DFT results

Q: What does HSE06 at r²SCAN's lattice give for the Si-Ti pair (Si_C–Ti_Si) in 4H-SiC (4H host, defect with charge +1 and trigonal C3v symmetry)?
A: The mean distance from Si to 3 Si neighbours (for the defect's Si) is 2.192 Å.